Task: estimate the r2SCAN+rVV10 shifted to the HSE06 gap result for TbUSe4 (C2/m, monoclinic) (remark: 4f levels left out).
Answer: calculated optical absorption onset relative to E_g 0.17 eV, direct absorption edge (α = 10 μm⁻¹) 2.27 eV, direct optical absorption coefficient α at λ = 589 nm 5.2 per μm and maximum theoretical PV efficiency for a 0.5-micrometer-thick absorber (direct absorption only) 23.4 %